Calculated properties

1. Heusler ScPd2Sn in Fm-3m, (110) surface, 11.5 Å film: hybrid DFT (HSE06) E_vac − EF 4.0 eV